UPd₂Ga (Pnma, orthorhombic), (100) face, top layer U, then Ga / r2SCAN meta-GGA / outward shift δz of outer U atoms with respect to mid-slab: -0.24 angstrom
Ba$_{12}$Cl$_{5}$F$_{19}$ (#189), (10$\bar{1}$0) facet, terminated by F over Ba / r2SCAN meta-GGA / outward shift δz of outer F atoms with respect to mid-slab: -0.04 angstrom
PdAuF5 (P-1), (01-1) surface, ending in F over F and PdAuF / r2SCAN meta-GGA / outward shift δz of outer F atoms with respect to mid-slab: -0.02 angstrom
Na (#229), (1 1 0) facet, terminated by Na over Na / r2SCAN meta-GGA / outward shift δz of outer Na atoms with respect to mid-slab: -0.03 angstrom
B2 PrCd, (1 1 0) facet, terminated by PrCd over PrCd / r2SCAN meta-GGA / outward shift δz of outer Pr atoms with respect to mid-slab: 0.04 angstrom / outward shift δz of outer Cd atoms with respect to mid-slab: -0.15 angstrom
Ge$_{2}$AsS$_{2}$ (#12), (4 0 1) facet, terminated by S over Ge, S, As, Ge, S and Ge / r2SCAN+rVV10 / outward shift δz of outer S atoms with respect to mid-slab: -0.13 angstrom
Ce$_{2}$O$_{2}$Te (#139), (0 0 1) facet, terminated by a half layer of Te over Ce / r2SCAN meta-GGA / outward shift δz of outer Te atoms with respect to mid-slab: -0.29 angstrom
Tl$_{4}$Nb$_{2}$S$_{11}$ (#2), (0 0 1) facet, terminated by Tl over S / r2SCAN+rVV10 / outward shift δz of outer Tl atoms with respect to mid-slab: -0.18 angstrom
ScTaGe (#129), (1 0 0) facet, terminated by ScTaGe over ScTaGe / r2SCAN meta-GGA / outward shift δz of outer Sc atoms with respect to mid-slab: -0.12 angstrom / outward shift δz of outer Ta atoms with respect to mid-slab: -0.06 angstrom / outward shift δz of outer Ge atoms with respect to mid-slab: -0.04 angstrom
Pd$_{5}$InAs (#123), (1 0 0) facet, terminated by a half layer of Pd$_{2}$In over Pd$_{3}$As / r2SCAN meta-GGA / outward shift δz of outer Pd atoms with respect to mid-slab: -0.14 angstrom / outward shift δz of outer In atoms with respect to mid-slab: -0.07 angstrom
In$_{4}$As$_{3}$Te (#121), (1 0 2) facet, terminated by In over In$_{2}$As$_{3}$Te / r2SCAN+rVV10 / outward shift δz of outer In atoms with respect to mid-slab: -0.64 angstrom
Au (#229), (2 1 1) facet, terminated by Au over Au / r2SCAN meta-GGA / outward shift δz of outer Au atoms with respect to mid-slab: -0.29 angstrom
La$_{2}$Cu$_{2}$In (#127), (1 0 0) facet, terminated by a half layer of In over Cu / r2SCAN meta-GGA / outward shift δz of outer In atoms with respect to mid-slab: -0.31 angstrom
Ti$_{6}$Co$_{7}$Al$_{16}$ (#225), (1 0 0) facet, terminated by a half layer of Co over Ti / r2SCAN meta-GGA / outward shift δz of outer Co atoms with respect to mid-slab: -0.41 angstrom
Rh4Zn2AlSn (P4/mmm), (001) surface, ending in half a plane of ZnSn over 2 Rh / r2SCAN meta-GGA / outward shift δz of outer Zn atoms with respect to mid-slab: -0.26 angstrom / outward shift δz of outer Sn atoms with respect to mid-slab: -0.10 angstrom
Mg2NiIr5B2 (P4/mbm), (110) surface, ending in half a plane of Ni over MgIr2 / r2SCAN meta-GGA / outward shift δz of outer Ni atoms with respect to mid-slab: -0.07 angstrom